HSE06 hybrid DFT gives Ag8Cu8Zn8Sn7OsSe32 (I-4) a theoretical VBM–CBM gap of 0.80 eV.
GW (G0W0 from HSE06) gives In5SnSb3Te (P1) (start: HSE06) a theoretical VBM–CBM gap of 0.29 eV.
GW (G0W0 from r²SCAN) predicts that Cd3BeS4 (I-42m) (start: r²SCAN) has a theoretical VBM–CBM gap of 3.09 eV.
r2SCAN meta-GGA gives Zr4Cu3As8 (P-4m2) a theoretical VBM–CBM gap of 0.00 eV.
DD-r²SCANH with spin-orbit coupling gives KGe3As3 (Pnma) a theoretical VBM–CBM gap of 1.68 eV.
In the lab, Na2In2SiS6 (Cc) shows a band gap of 3.27 eV (monoclinic). HSE06 hybrid DFT gives Na2In2SiS6 (Cc) a theoretical VBM–CBM gap of 3.48 eV.
r2SCAN meta-GGA predicts that CaPd6BAs (F-43m) has a theoretical VBM–CBM gap of 0.00 eV.
HSE06 hybrid DFT predicts that BiP5 (P-1) has a theoretical VBM–CBM gap of 0.22 eV.
HSE06 hybrid DFT gives Dy3GaO6 (Cmc2_1) (remark: 4f levels left out) a theoretical VBM–CBM gap of 5.33 eV.
r2SCAN meta-GGA predicts that Mg2AlAsN4 (P1) has a theoretical VBM–CBM gap of 3.02 eV.
r²SCAN+rVV10 gives Y3SbTe2 (C2/m) a theoretical VBM–CBM gap of 0.00 eV.
HSE06 hybrid DFT gives Ca2AlO3Cl (P4/nmm) a theoretical VBM–CBM gap of 5.68 eV.
HSE06 hybrid DFT predicts that CuPN2 (I-42d) has a theoretical VBM–CBM gap of 3.29 eV.
r²SCAN+rVV10 predicts that CaCo2Si2 (I4/mmm) has a theoretical VBM–CBM gap of 0.00 eV.
QSGW gives Mg4TeSe3 (R3m) a theoretical VBM–CBM gap of 3.92 eV.
Experimentally, Cu2CdGeSe4 (Pmn21) has a band gap of 1.2 eV (orthorhombic). DD-r²SCANH with spin-orbit coupling predicts that wurtzite-stannite Cu2CdGeSe4 has a theoretical VBM–CBM gap of 0.71 eV.